Simulation summary

Calculations on Zr2TiPt4Sb4 (I-42m) with DFT (r2SCAN) yield an electron Fröhlich parameter αe of 0.131, a polaron binding energy E_pol (electron) of 3.3 meV, a polaron effective mass m*p (electron) of 0.35 m0, a Fröhlich coupling constant α for holes of 0.169, a binding energy E_pol of a hole polaron of 4.2 meV and a h⁺ polaron eff. mass of 0.50 m0.
With r2SCAN and r2SCAN+rVV10, we obtain for plumboselite (Pb3O2(SeO3)) (Cmc21) an electronic part of the relative permittivity (εel) of 5.04, an ionic permittivity of 14.5, an optical refractive index of 2.24, a Δn of 0.072, a reflectivity below the band gap of 0.147 and an optical polarizability of 22.0 Å³ per formula unit.